{"compound": "CoMn", "space_group": "R-3m", "method": "DFT (r2SCAN)", "ΔEf [eV atom⁻¹]": 0.03}
{"compound": "CuHo2S", "space_group": "Cmcm", "method": "hybrid DFT (HSE06)", "ΔEf [eV atom⁻¹]": -1.23}
{"compound": "ordered Hg0.5Cd0.5Te", "space_group": "R3m", "method": "HSEsol", "ΔEf [eV atom⁻¹]": -0.40}
{"compound": "RbInTe2", "space_group": "I4/mcm", "method": "r²SCAN+rVV10", "ΔEf [eV atom⁻¹]": -0.89}
{"compound": "TaGeH", "space_group": "P-6m2", "method": "DFT (r2SCAN)", "ΔEf [eV atom⁻¹]": -0.24}
{"compound": "GaZn3Sc4", "space_group": "R-3m", "method": "DFT (r2SCAN)", "ΔEf [eV atom⁻¹]": -0.49}
{"compound": "Be2Ni3Ho", "space_group": "P6/mmm", "method": "DFT (r2SCAN)", "ΔEf [eV atom⁻¹]": -0.48}
{"compound": "ordered ZnSnAs0.5P1.5", "space_group": "C2", "method": "hybrid DFT (HSE06)", "ΔEf [eV atom⁻¹]": -0.26}
{"compound": "Ga3Sr3SbSi2O14", "space_group": "P321", "method": "hybrid DFT (HSE06)", "ΔEf [eV atom⁻¹]": -2.56}
{"compound": "Ba3Pt7B2", "space_group": "R-3m", "method": "DFT (r2SCAN)", "ΔEf [eV atom⁻¹]": -0.76}
{"compound": "LiBC4N4", "space_group": "P-43m", "method": "DFT (r2SCAN)", "ΔEf [eV atom⁻¹]": -0.03}
{"compound": "Nd5AsTe4", "space_group": "I4/mmm", "method": "r²SCAN+rVV10", "ΔEf [eV atom⁻¹]": -1.73}
{"compound": "InSb4Te7", "space_group": "P-3m1", "method": "r²SCAN+rVV10", "ΔEf [eV atom⁻¹]": -0.17}
{"compound": "ZnPd5P", "space_group": "P4/mmm", "method": "DFT (r2SCAN)", "ΔEf [eV atom⁻¹]": -0.51}
{"compound": "WTi4C5", "space_group": "I4/m", "method": "DFT (r2SCAN)", "ΔEf [eV atom⁻¹]": -0.84}
{"compound": "CdSe", "space_group": "P3221", "measured": "CdSe (P63mc): formation enthalpy = -136 kJ/mol, or -0.7048 eV/atom", "method": "vdW-DF-cx", "ΔEf [eV atom⁻¹]": -0.49}